- rhombohedral NaZrS2 (space group R3m): DFT-PBE V/N 20.3 Å^3/atom
- monoclinic CdZnW2O8 (space group P2), +1.6% biaxial strain in the (100) plane: DFT-PBEsol unit-cell parameter a 4.748 angstrom, cell length b 5.920 angstrom, lattice constant c 5.066 angstrom, crystal density 7.856 g/cc, ⟨dNN⟩ 1.889 angstrom, minimum first-shell coordination distance d_min of Cd 2.202 angstrom